When the reaction O-GaMe2* + NH3 → O-GaMe(NH2)* + CH4 (co-reactant's ligand exchange; following O-H* + GaMe3 → O-GaMe2* + CH4; the grafted Ga is bonded to one O and one OH of the surface) on alpha-cristobalite SiO2 (101) surface, single silanol coverage 4.9 /nm² (in-plane supercell area 1.63 nm²) is calculated with HSE06-D3(BJ)//r²SCAN+rVV10 (remark: r2SCAN+rVV10 missed its lab check on barriers), the activation barrier relative to the adsorbed state is 1.38 eV, the ETS relative to separated reactants is 0.32 eV and the Eb,rev referenced to the adsorbed products is 0.84 eV.
When the reaction SiHCl3 → SiHCl2* + Cl* on clean p(2×2)-reconstructed Si(100) surface with asymmetric dimers (in-plane cell area 1.18 nm²) is calculated with HSE06-D3(BJ)//r²SCAN+rVV10 (remark: r2SCAN+rVV10 missed its lab check on barriers; a lower path may exist), the activation energy from the adsorbed state is 0.17 eV and the ETS relative to the separated reactants is -0.44 eV.